Computed values

* zinc beryllium nickel sulfide Zn₇Be₈NiS₁₆ [P1]: r2SCAN (remark: the magnetic order is undecided) largest local moment 1.39 μB, magnetic polarization J 0.04 T, magnetic energy difference ΔE = E_other − EFM (lowest-energy other order) -2 meV per magnetic atom
* zirconium phosphide ZrP [Fm3̄m], (100) facet: r2SCAN electron work function 3.73 eV
* V2Mn4Al3 [P-3m1]: r2SCAN elastic shear modulus 65 GPa, Young's modulus 161 GPa
* intermetallic BaSn₃ [P6₃/mmc]: r2SCAN ΔHf -0.49 eV/atom; vs lab value: formation enthalpy -46.5 kcal/mol (298 K)
* zirconium aluminum carbide Zr₄AlC₂ [Cmcm], Bᵢ center: r2SCAN B binding energy (one added atom) -0.96 eV, volume change on inserting one B atom 6.5 Å³, difference in total cell magnetic moment (with minus without one interstitial B atom) 0.00 μB
* europium oxide EuO [Fm3̄m]: r2SCAN+rVV10 magnetic moment per atom 3.48 Bohr magnetons per atom; vs lab value: saturation moment per atom 3.45 μB
* scandium gallium oxide Sc₆Ga₂O [Fm3̄m], (100) facet: r2SCAN adsorption energy of the undissociated H₂ molecule with the r²SCAN meta-GGA -0.19 eV
* cerium zirconium oxide Ce₃Zr₅O₁₆ [C222]: r2SCANh theoretical smallest valence-to-conduction band separation at the same k-point 3.15 eV, ρ 6.49 g/cc, decomposition energy ΔEd (compound minus competing phases) 45 meV/atom
* Ca2Sn3O8 [C2/m]: an optimally tuned hybrid with spin-orbit coupling theoretical band-gap energy 5.30 eV
* scandium iridium germanide ScIrGe [Pnma]: r2SCAN+rVV10 magnetic moment per atom 0.00 Bohr magnetons per atom
* intermetallic Sr₃PtZn₂ [Pnma], neutral Va_{Pt} center, Pt-rich chemical potentials: r2SCAN formation energy 2.42 eV
* Heusler Co₂MnSn, Oᵢ center: r2SCAN (remark: with a doubt in its output) O binding energy (one added atom) 0.02 eV